At the r²SCAN+rVV10 level, a free-standing (111) film of 3 cation layers cut from polar orthorhombic (Pca21) Hf0.5Zr0.5O2 (polar axis c, Hf and Zr in alternate planes, in-plane lattice relaxed, with areas as cut, bare) (remark: not checked against measurements) shows a spacing between cation layers 1 and 2 (counted from the polarization's positive face) of 3.028 Å and a spacing between cation layers 2 and 3 (counted from the polarization's positive face) of 3.028 Å.
According to r²SCAN+rVV10, a free-standing (-101) film of 3 cation layers cut from monoclinic (P21/c) ZrO2 (bare) (remark: not checked against measurements; the film left that phase as it relaxed, and what it became depends on the search) has a spacing between cation layers 1 and 2 (counted from the surface, mean of both faces) of 1.685 Å.
At the r²SCAN+rVV10 level, the 6-cation-layer free-standing (100) slab of C2/m θ-Al₂O₃ (hkl for a 11.8 × 2.9 × 5.6 Å cell, 2×1 in-plane cell, +2 HCl per face per 33 Å²) (remark: not checked against measurements) shows a spacing between cation layers 1 and 2 (counted from the surface, mean of both faces) of 2.852 Å, a spacing between cation layers 2 and 3 (counted from the surface, mean of both faces) of 2.867 Å and a spacing between cation layers 3 and 4 (counted from the surface, mean of both faces) of 2.843 Å.
At the r²SCAN+rVV10 level, a free-standing (111) film of 3 cation layers cut from monoclinic (P21/c) HfO2 (bare) (remark: not checked against measurements) shows a spacing between cation layers 1 and 2 (counted from the surface, mean of both faces) of 2.802 Å.
According to r²SCAN+rVV10, a free-standing (100) film of 8 cation layers cut from anatase (I41/amd) TiO2 (2×1 cell, with 4 × (O replaced by 2 F) on each face per 72 Å² cell) (remark: not checked against measurements) has a spacing between cation layers 1 and 2 (counted from the surface, mean of both faces) of 2.053 Å, a spacing between cation layers 2 and 3 (counted from the surface, mean of both faces) of 1.777 Å, a spacing between cation layers 3 and 4 (counted from the surface, mean of both faces) of 1.978 Å and a spacing between cation layers 4 and 5 (counted from the surface, mean of both faces) of 1.807 Å.
At the r²SCAN+rVV10 level, an unsupported (100) nanosheet of 7 cation layers taken from cubic rock-salt MgO (Fm-3m) (3×3 in-plane supercell, unpassivated) (remark: not checked against measurements) shows a spacing between cation layers 1 and 2 (counted from the surface, mean of both faces) of 2.072 Å, a spacing between cation layers 2 and 3 (counted from the surface, mean of both faces) of 2.101 Å and a spacing between cation layers 3 and 4 (counted from the surface, mean of both faces) of 2.095 Å.